HSE06 on r2SCAN geometries run on amorphous Ga2O3, Ga atom (bonded to 4 O and 1 H; to 5 O without the defect; 1.93 Å from the defect) at an O vacancy with one H 2.9 Å away (charge -1; as H on metal; the missing O was bonded to 3 Ga; the metals nearest to the vacant site are Ga at 1.3 Å, Ga at 1.6 Å, Ga at 2.6 Å, Ga at 3.5 Å and Ga at 3.5 Å) (remark: such values missed their lab check; a learned potential made the glass; metals trap two of the electrons) finished: quadrupole interaction constant C_Q of the ⁷¹Ga nucleus = -21.4 MHz
PBEsol on r2SCAN geometries run on TiSi2 [#63], interstitial Pt diffusion, b > c > a (remark: not checked against measurements) finished: Em along [100] = 2.58 eV, in-plane migration barrier, (010) plane = 2.69 eV, upper bound on the barrier to 3D long-range migration, Em = 3.71 eV, solution energy at the highest saddle point, relative to bulk Pt = 4.01 eV
transition-state theory on HSE06-D3(BJ)//r2SCAN+rVV10 with a CCSD(T) cluster correction run on Si(111), with one H on each top Si atom, etch step (*Si)3Si(OCH3) + H2O(g) → (*Si)2Si(OCH3)(OH) + *SiH (H2O breaking the Si-Si back bond), 1.15 nm² cell (remark: r2SCAN+rVV10 missed its lab check on barriers) finished: log10 of the rate of passage through the TS in s⁻¹ per free site from the gas-phase reactant at 1 Torr and 25 °C = -28.8, log10 of the rate of passage through the TS in s⁻¹ per free site from the gas-phase reactant at 1 Torr and 250 °C = -15.4, log10 of the rate of passage through the TS in s⁻¹ per free site from the gas-phase reactant at 1 Torr and 600 °C = -8.1, log10 of the rate constant in s⁻¹ for reaction from the adsorbed state at 25 °C = -23.1, log10 of the rate constant in s⁻¹ for reaction from the adsorbed state at 250 °C = -8.5
r2SCAN+rVV10//rev-vdW-DF2 run on H on hfac-precovered Ru(0001) (1.3 hfac nm⁻²), 1.59 nm² cell, hfac: hexafluoroacetylacetonate (remark: the same calculation in rev-vdW-DF2 missed its lab check on clean surfaces; the clean surface's cell may differ in width) finished: E_ads − E_ads(clean surface), positive if weaker = 0.01 eV
HSE06 hybrid DFT run on beta-Si3N4, nearest-neighbor Ti_Si–Al_Si pair, charge 0, spin 1/2, about C1 symmetry, nucleus: Si with 4 N at 1.73 to 1.74 Å, 3.34 Å from the atom with the most spin (remark: the isotropic part lacks core polarization) finished: A_iso(²⁹Si) = 5.30 MHz, anisotropic ²⁹Si hyperfine constant b (A∥ = a + 2b) = -0.52 MHz
rev-vdW-DF2 run on interstitial H atom beneath the Cu(100) surface, hydrogen overlayer of 15.4 atoms/nm² (9 per cell), most loosely bound atom at its most stable interstitial site 2.15–4.3 Å deep, others left adsorbed (remark: metastable, as a structure with another adatom moved lies lower) finished: frequency ν of the softest of the three localized H modes with the host held fixed = 607 1/cm, middle of the three vibrational frequencies of H (host atoms fixed) = 714 1/cm, frozen-host frequency of the hardest of the three vibrational modes of the hydrogen atom = 733 1/cm
r2SCAN+rVV10 run on a-HfSiO4, reaction Hf-O + HBr → Hf-Br + H-O of one molecule with one Hf-O bond, at one 1.99 Å bond picked for a low transition state, with the attacked Hf bonded to 5 O, and the leaving O to 1 Si and 1 Hf at an angle of 109° to the bond, in the product (remark: a learned potential made the glass; other bonds change too; the attacked bond doesn't fully break) finished: partial charge of the attacked hafnium from Bader analysis = 2.57 e, Bader charge on the leaving O atom = -1.48 e, q_Bader(Br of the molecule) = -0.66 e, Bader charge of the transferred hydrogen = 0.69 e
DD-PBE0 on r2SCAN geometries run on an extra Ru atom in amorphous ZrSiO4, charge -1, Fermi level at mid-gap, mean over cells' lowest sites (remark: not checked against measurements; a learned potential made the glass) finished: solution energy relative to an isolated Ru atom = -0.32 eV
rev-vdW-DF2 run on SiH2I2 on the Si-terminated RhSi(011) surface (MnP type, axes b < a < c) with a precoverage of 10.1 F per nm², periodic surface cell of 1.58 square nanometres (remark: the surface itself rearranges; the layer rearranges into a lower form than its reference; the layer has a lower arrangement that the search missed; may include a further rebuilding of the surface) finished: closest I(ads)–Rh(surf) contact = 2.75 angstrom, longest I–Si bond in the adsorbed species = 2.59 angstrom, Si–H bond length in the adsorbate = 1.48 angstrom
r2SCAN molecular dynamics run on initially bare α-Al2O3(0001), then modified (O replaced by 2 F: 5.1 per nm²), recoil ejection of AlF from the surface, kick along the outward normal to the group AlF as a whole with ligands that it shared with its neighbours, which has 2 Al-O, 2 Al-F and 1 F-Al bonds to the surface and whose Al lies 1.70 Å below the highest atom, 1.37 nm² cell at 0 K (remark: not checked against measurements) finished: estimated final outward KE of escaped AlF2 following a recoil of 16.07 eV = 0.33 eV, estimated final outward KE of escaped AlF2 following a recoil of 17.01 eV = 1.45 eV, estimated final outward KE of escaped AlF2 following a recoil of 18.25 eV = 2.25 eV
rev-vdW-DF2 run on pristine Co(0001), band of the N-H stretch of NH bonded to C and two Co (one mode per cell) at the reacting site after the step aniline → NHPh* + H* (aniline dissociates at a bond to H), slab model with a cell area of 0.8 nm² (remark: not checked against measurements; the product may have lower forms) finished: IR intensity per cell from the dynamic dipole normal to the surface = 1.1 km/mol
ωB97M-V/SMD//B3LYP-D4 with no outer waters run on aqueous [TiF2(OH)(H2O)3], octahedral, doublet finished: HOMO energy level (E_HOMO) = -7.745 eV, LUMO energy level (E_LUMO, potentially a diffuse state) = 0.548 eV, continuum solvation energy = -163.4 kJ/mol, electric dipole moment (μ) = 8.45 D
r2SCAN+rVV10 run on bilayer of GaSe-type Ga2SSe (S-Ga-Ga-Se from the bottom) on ZrS2 sliding from AbC AccA to AbC BaaB stacking, stacking sequence read from the bottom up, capital letters denote anions, lattice-matched by strain (remark: not checked against measurements; the shear stress is rough) finished: peak interlayer shear stress out of AbC AccA stacking = 329 MPa
r2SCAN meta-GGA run on substitutional Cl on the Sc sublattice at the Al3Sc(111)/Si-terminated 3C-SiC(111) coincidence interface, most favorable segregation site, 1 solute per 1.16 nm², supercell with 4:13 surface cells, rotation angle 13.9°, in-plane strains in SiC of 4.1% and 4.1% (remark: an idealized interface, with no sites tried inside the SiC) finished: distance from the Cl solute to the nearest Si atom = 2.10 angstrom, distance from the Cl solute to the nearest Al atom = 2.89 angstrom, Bader charge of the chlorine solute = -0.97 e, Hirshfeld spin moment of the Cl solute = 0.00 μB, Voronoi volume of the Cl solute = 18.8 Å³
rev-vdW-DF2 run on a-HfO2 surface at a coverage of 6.7 OH/nm², band of the O-H stretch of weakly hydrogen-bonded OH bonded to two Hf (the lower in wavenumber of 2 such; one mode per cell) at the reacting site before the step O-HfCl3* + H2O → O-HfCl2(OH)* + HCl (earlier: HfCl4 binds at O-H and loses Cl as HCl), slab model with a cell area of 1.2 nm² (remark: not checked against measurements; one small patch, and a learned potential made the glass) finished: IR intensity per cell from the dynamic dipole normal to the surface = 89 km/mol
DD-r2SCAN run on 3C-SiC [#216], Ag_Si, net magnetization 2 μB (q = +1), 3 μB (q = 0) finished: mass-weighted structural difference ΔQ = (Σ mi ΔR_i²)^½ between charge states +1 and 0 = 0.56 amu^½ Å, ΔR_max between charge states +1 and 0 = 0.04 angstrom
harmonic transition-state theory on optB88-vdW//rev-vdW-DF2 run on reaction Ti(N(CH3)2)3(Cp)* → Ti(CH3NCH2)(N(CH3)2)2(Cp)* + H* on N/Ti-terminated TiN(100) (remark: the same calculation in rev-vdW-DF2 missed its lab check on barriers; the barrier may be too low, as DFT didn't follow the whole path) finished: log10(k1/s⁻¹), forward step, T = 200 °C = 3.7, log10(k1/s⁻¹), forward step, T = 300 °C = 5.2, log10(k1/s⁻¹), forward step, T = 400 °C = 6.3, base-10 logarithm of the per-site reverse rate constant in s⁻¹ at 300 °C and unit coverages = 1.9, log10 of the reactive uptake coefficient per gas-surface collision at T = 300 °C = -5.4
LAK on r2SCAN geometries run on Ga-Zn-O in the amorphous phase (Ga:Zn at. ratio 5:1), O atom (bonded to 2 Ga and 1 Zn; 3.58 Å from the defect) at an O vacancy (charge 0; the missing O was bonded to 3 Ga; nearest metals Ga at 1.5 Å, Ga at 1.7 Å, Ga at 2.4 Å, Ga at 3.1 Å and Ga at 3.4 Å) (remark: such values missed their lab check; a learned potential made the glass) finished: ¹⁷O quadrupolar coupling constant C_Q = 4.89 MHz
r2SCAN meta-GGA run on m-ZrO2, nearest-neighbor Nb_Zr–Mg_Zr pair, net charge -1 e (remark: such values missed their lab check) finished: initial-state O 1s core-level binding-energy shift relative to the perfect crystal (single atom 2.9 Å from the defect center, highest value among 3 inequivalent sites at that distance) = -0.45 eV, O 1s initial-state CLS (binding-energy scale, perfect-crystal reference) of one atom at a distance of 3.0 Å from the defect centre = -0.03 eV, O 1s initial-state CLS (binding-energy scale, perfect-crystal reference) of one atom at a distance of 3.2 Å from the defect centre = 0.17 eV, O 1s initial-state CLS (binding-energy scale, perfect-crystal reference) of one atom at a distance of 3.6 Å from the defect centre = 0.15 eV, O 1s initial-state CLS (binding-energy scale, perfect-crystal reference) of one atom at a distance of 3.9 Å from the defect centre = -0.65 eV, initial-state O 1s BE shift vs. pristine bulk (one atom at 4.1 Å from the defect center, lower-valued of 2 distinct environments there) = -0.65 eV
HSE06 hybrid DFT run on vanadium on In's site in free-standing monolayer InSe (remark: such sites, shapes and spins missed their lab check) finished: μ_spin, net, at charge +1 = 3 μB, d_min(V–Se) in charge state +1 = 2.44 angstrom, Bader net charge on vanadium in charge state +1 = 1.20 e, μ_spin, net, at charge 0 = 2 μB, d_min(V–Se) in charge state 0 = 2.45 angstrom, Bader net charge on vanadium in charge state 0 = 1.28 e
DFT (PBEsol) run on Ti on Si sites at the (211) twin boundary in C11b MoSi2, solute coverage of one atom per 0.85 nm² (remark: not checked against measurements) finished: free-surface minus interface segregation energy per solute atom (Rice-Wang, negative = embrittling), with the most stable site on either fracture surface = 0.91 eV
r2SCAN meta-GGA run on GaAs (F-43m) with Sb on 3.12% of the As sites (6.9×10²⁰ cm⁻³), periodic array of neutral dopants, at the undoped r2SCAN lattice (remark: not checked against measurements) finished: calculated strain-induced band-gap shift (dopant lattice strain only) = -0.064 eV
r2SCAN + Landauer transport run on TaN(111)/Rh(111) contact (N-terminated rock-salt TaN, fcc Rh), lower crystal first, 3:4 ratio of surface cells, max. strain 0.1%, 30° between close-packed directions of adjacent crystals (remark: this method missed its lab check on sharp joins of pure metals; an idealized interface; a layer is distorted or partly rebuilt; it has moments that may be an artifact) finished: ASR (area-specific resistance) = 11.9 fΩ m², mean electron reflection coefficient for incidence from the bottom TaN layer = 95.2 %, mean electron reflectance for downward incidence from the upper Rh = 96.3 %, Landauer conductance divided by cross-sectional area = 0.08079 ×10¹⁵ S/m²
r2SCAN meta-GGA run on In-Ga-O in the amorphous phase (In:Ga at. ratio 1:1), O atom (bonded to 1 In and 2 Ga; 3.98 Å from the defect) at an O vacancy holding two H (charge +2; as one H on metal and a hydroxyl; the missing O was bonded to 3 In and 1 Ga; nearest metals In at 2.0 Å, In at 2.2 Å, Ga at 2.4 Å, In at 2.8 Å and In at 3.8 Å) (remark: not checked against measurements; a learned potential made the glass; without the cell's charged background, about 0.2 eV higher per unit of positive charge; with the core hole its sign may differ) finished: initial-state ΔBE(O 1s) vs. the O mean in the defect-free film = 0.52 eV, O 1s binding energy shift without final-state effects, relative to the same atom in the absence of the defect = 0.22 eV